LAK on r2SCAN geometries predicts that an O atom (bonded to 1 In and 3 Zn at 1.93 to 2.20 Å) in amorphous In-Ga-Zn oxide (In:Ga:Zn = 2:1:3) (defect-free, quenched sample 7) (remark: such values missed their lab check; a learned potential made the glass) has a quadrupole coupling C_Q of ¹⁷O of -1.60 MHz. LAK on r2SCAN geometries gives an In atom (bonded to 5 O at 2.06 to 2.23 Å) in amorphous In-Ga-Zn-O (In:Ga:Zn = 1:3:6) (defect-free, quenched sample 5) (remark: such values missed their lab check, which had only other elements; a learned potential made the glass) a quadrupole coupling C_Q of ¹¹⁵In of -150 MHz. DFT-PBEsol gives sigma-5 (310)[001] symmetric tilt grain boundary in fcc Ir with Ge impurity (one solute atom per 0.94 nm²) (remark: the same calculation in r2SCAN missed its lab check) a segregation energy from a substitutional site in bulk Ir (negative if bound) (most stable site) of -0.87 eV. optB88-vdW on rev-vdW-DF2 geometries predicts that an ordered monolayer of the carboxylic acid C11H5F17O2 (R-COOH → RCOO* + ½ H2, R = 1H,1H,2H,2H-perfluorodecyl) on bare Pt(111) surface (3.75 molecules per nm², 1 per cell) (remark: not checked against measurements) has a reaction energy per molecule (from the uncoated surface and the gas, negative if favourable) of -1.44 eV. DFT-r2SCAN predicts that a dangling bond on an N atom bonded to three Ga, near SiO$_2$/polar-Al$_{0.25}$Ga$_{0.75}$N interfaces (0.9 Å into the Al0.25Ga0.75N from interface 2, the N face, (000-1), of Al0.25Ga0.75N against SiO2, total charge 0, reaction: N-H + H′2 → N-H′ + HH′) (remark: one path at one site in one model; not checked against measurements) has an energy of the initial state relative to the neutral passivated site alone and H2 in the gas of -0.04 eV, an energy of the transition state relative to the neutral passivated site alone and H2 in the gas of 2.45 eV and an energy of the final state relative to the neutral passivated site alone and H2 in the gas of -0.04 eV. B3LYP-D4/C-PCM gives the second transition structure for HO$_2$⁻ oxidation of the Ge-Si bond in water, Ge(SiH$_3$)F$_2$-SiH$_3$ cluster representing SiGe (3 further explicit waters, etchant at 1 mol/L, multistep oxidation; at this point: Si-O forms and Ge-O breaks) a Ge-Si distance (bond to the leaving group) of 2.415 Å and a magnitude of the imaginary frequency of 65 cm-1. DFT-r2SCAN predicts that interstitially incorporated Ga in amorphous Ta$_2$O$_5$ (mean over cells' lowest sites) (remark: not checked against measurements; a learned potential made the glass; a charge between them is left out, as it didn't stay on the guest) has a transition level above valence band (+3/+1) of 2.83 eV. HSE06 ΔSCF gives a Si atom (bonded to 1 O at 1.64 Å and 3 N at 1.75 to 1.80 Å; bonded to the added O; 1.0 Å into the amorphous Si3N4 from the interface at the N face (000-1) of GaN) at a Si dangling bond (backed by three N) with added OH (charge 0; 1.4 Å into the amorphous Si3N4 from the interface at the N face (000-1) of GaN) in a stack of Si$_3$N$_4$ on polar GaN surfaces (remark: atoms' shifts narrowly missed their lab check; one small model of the interface; the frozen core made Si's shifts 12% too large in test molecules) a core-level Si 2p binding-energy shift (relative to the same atom without the defect) of 0.49 eV. HSE06 on r2SCAN+rVV10 geometries predicts that AlN:Y (layered hexagonal, planarity enforced, 8.33% of cation sites, adjacent (0001) planes filled sequentially) (stress-free, Al44Y4N48 cell) (remark: not checked against measurements) has an energy relative to the wurtzite phase of 218.0 meV per formula unit. DD-PBE0 on HSE06 geometries predicts that Ge on Si's site next to interstitial Na in alpha-quartz SiO2 in P3221 (charge 0, spin 1/2, about C1 symmetry, nucleus: O with 2 Si at 1.61 Å, 3.63 Å from the atom with the most spin) (remark: this charge is never the stable one) has an isotropic ¹⁷O hyperfine coupling a of -7.06 MHz, an axial ¹⁷O hyperfine coupling b (A∥ = a + 2b) of -0.95 MHz, a quadrupole coupling eQVzz/h of ¹⁷O of -5.56 MHz and a net spin on the atom (in its Voronoi cell) of 0.019 electrons. HSE06 on r2SCAN geometries predicts that a Ga atom (bonded to 5 O; 2.64 Å from the defect) at an O vacancy holding one H (charge -1; as H on metal; the missing O was bonded to 2 Ga and 1 Zn; nearest metals Ga at 1.2 Å, Ga at 1.7 Å, Zn at 2.7 Å, Ga at 3.5 Å and Zn at 3.6 Å) in amorphous oxide of Ga and Zn in the atomic ratio 1:1 (remark: such values missed their lab check; a learned potential made the glass; metals trap two of the electrons) has a quadrupole coupling C_Q of ⁷¹Ga of -23.2 MHz. rev-vdW-DF2 gives bilayer ZnBr$_2$ on PtSe$_2$ (CdI$_2$-type, parallel, AbC BcA) (sites lettered from the bottom, anions in capitals, strained to a common lattice) (remark: not checked against measurements) an electrostatic potential step (vacuum above minus below) of 165.9 mV, an interlayer shear mode of rigid layers of 14.0 cm-1 and an interlayer breathing mode of rigid layers of 27.3 cm-1. r2SCAN-D4//ωB97X-D3(BJ) gives the gas-phase protolysis Cu(acac)2 + (CH3)2NNH2 → Cu(CH3N(CH3)NH)(acac) + Hacac (Hacac: acetylacetone (enol), acac: acetylacetonate) (remark: the same calculation in ωB97M-V missed its lab check on activation energies; the saddle lies below the separated products) an activation enthalpy at 298 K (from separated reactants, doublet path) of 27.7 kJ/mol. TASK on r2SCAN geometries gives ZnSe (F-43m) with P on 1.56% of the Se sites (3.4×10²⁰ cm⁻³) (periodic array of neutral dopants, at the undoped r2SCAN lattice, no spin-orbit coupling) (remark: the same calculation in HSE06 missed its lab check) a rise of the absorption edge (undoped host with as many holes in rigid bands) of 0.172 eV, an optical effective mass (undoped host with as many holes in rigid bands) of 0.680 m_e and a unscreened plasma energy (undoped host with as many holes in rigid bands) of 0.834 eV. DFT-r2SCAN gives a Zn atom (bonded to 4 O; 3.72 Å from the defect) at interstitial H (charge +1; as a hydroxyl; nearest metals Ga at 2.4 Å, Zn at 2.5 Å, Ga at 2.7 Å, Zn at 2.8 Å and In at 2.9 Å) in amorphous In-Ga-Zn-O (In:Ga:Zn = 1:1:2) (remark: such values missed their lab check; a learned potential made the glass) a quadrupole coupling C_Q of ⁶⁷Zn of 22.0 MHz and a field-gradient asymmetry η of 0.70. RPBE//rev-vdW-DF2 predicts that the surface reaction Al(N(CH$_3$)$_2$)3(ads) + NiCl$_2$(ads) → Al(N(CH$_3$)$_2$)3Cl(ads) + NiCl(ads) on Al-terminated NiAl(100) (remark: this method puts whole depositions too far uphill) has a reaction energy (each species adsorbed separately) of 0.37 eV. DFT-r2SCAN gives Ge on Si's site in Si2N2O in Cmc21 (charge -2, atom: N with 2 Si at 1.68 Å and 1 Ge at 2.04 Å, 1.8 Å from the defect) (remark: metastable, as the same atoms form a lower defect) a Bader charge of N (ground state) of -2.15 e and a change in the Bader charge of N (from the perfect crystal) of 0.18 e. RPBE//r2SCAN+rVV10 gives the reaction O-H* + O-Ga(OH)2* → (O)2Ga(OH)* + H2O (condensation; following O-H* + GaMe3 → O-GaMe2* + CH4 and then O-GaMe2* + H2O → O-GaMe(OH)* + CH4 and then O-GaMe(OH)* + H2O → O-Ga(OH)2* + CH4; the grafted Ga is bonded to one O and one OH of the surface) on (0001) surface of α-Al$_2$O$_3$, hydroxylated with 15.3 bridging OH per nm² (1.37 nm² cell) (remark: not checked against measurements) a reaction energy (to the separated products) of 0.66 eV, a reaction energy (to the separated products, at the best site found) of 0.05 eV, a reaction energy (to the adsorbed products, before desorption) of 0.34 eV and a desorption energy of the gaseous product of 0.32 eV. rev-vdW-DF2//r2SCAN+rVV10 predicts that the etch reaction CuBr(s) + 2 pyridine(g) → CuBr(py)2(g) (py = pyridine) of CuBr (bulk) in F-43m (remark: only r2SCAN+rVV10 has a lab check's verdict) has an overall reaction energy per atom removed of -0.20 eV. RPBE//rev-vdW-DF2 gives the reaction Ni(iPr-amd)2* → Ni(CH3CH(CH3)NC(CH2)NCH(CH3)CH3)(iPr-amd)* + H* on Ni/Si-terminated NiSi(111) precovered with 0.6 iPr-amd per nm² (1.54 nm² cell, iPr-amd: N,N'-diisopropylacetamidinate) (remark: the surface itself rearranges; the reactant is unbound in this method, so this means little) an activation barrier from the adsorbed reactant of 1.38 eV. rev-vdW-DF2 predicts that solid Pt(C11H21N2)(allyl) (C11H21N2 has SMILES CC(=CC(C)=NC(C)C)[N-]C(C)C) (molecular crystal, space group P21/c, 4 formula units per primitive cell, hypothetical packing copied from the Pd analogue) has a density of 1.915 g/cm³ and a lattice constant along the unique axis of 17.087 Å. r2SCAN+rVV10 gives single-layer In$_2$Te$_3$ with an α-In$_2$Se$_3$-type structure (relaxed from a polar start, fourfold metal below and sixfold above) (remark: not checked against measurements) a thickness between its outer atomic planes of 7.35 Å, a height of the middle anion above the metals' mean of 0.460 Å, an out-of-plane 2D polarization (positive upward) of -8.9 pC/m and an electrostatic potential step (vacuum above minus below) of -1.005 V. DD-PBE0 on HSE06 geometries gives N on B's site next to interstitial H in h-BN in P63/mmc (at the measured lattice, charge -2, spin 1/2, about C1 symmetry) a net spin on all the B atoms of 0.04 electrons, a net spin on all the H atoms of 0.02 electrons and a net spin on all the N atoms of 0.94 electrons. TASK on r2SCAN geometries gives In:MgZnO$_2$ (Pmc2₁) at [In] = 6.6×10²⁰ cm⁻³, i.e. 3.12% of the Zn sites (ordered alloy, periodic array of neutral dopants, at the undoped r2SCAN lattice, no spin-orbit coupling) (remark: not checked against measurements) a shift of the valence band edge on doping (aligned at the host's cores) of -0.018 eV, a spectral weight kept by the valence band edge of 96 %, a share of the valence band edge on In of 0.0 %, a shift of the conduction band edge on doping (aligned at the host's cores) of -0.209 eV, a spectral weight kept by the conduction band edge of 94 % and a share of the conduction band edge on In of 9.5 %.